Simulation summary

S-covered Cu(111) at a coverage of 18.2 S atoms/nm², starting from the clean surface, 0.66 nm^2 surface supercell by r2SCAN+rVV10 (remark: a rebuilt layer, which a real surface needn't reach; from a provisional projection) -> mean ICOHP per S–Cu bond for added S coordinated to 5 Cu and lying more than 0.6 Å below at least one of them -1.77 eV, mean ICOBI per S–Cu bond for added S coordinated to 5 Cu and lying more than 0.6 Å below at least one of them 0.25